[r2SCAN meta-GGA] Bi2SrBaS5 (space group Cm), [100], [010] shear strain component = +1.2% (remark: without LO-TO splitting): highest-frequency Γ mode without LO–TO splitting = 277 cm^-1
[GGA-PBEsol] Ga4CO4 (space group Cmc2_1): modulus of rigidity (Hill average) = 55.36 GPa, aggregate Young's modulus Y (VRH) = 143.2 GPa, max. Γ phonon freq. (computed cell) = 781.9 cm^-1, Poisson's ratio (Voigt–Reuss–Hill average) = 0.294, longitudinal wave velocity of the polycrystalline aggregate = 6.283 km/s, polycrystalline transverse sound velocity = 3.395 km/s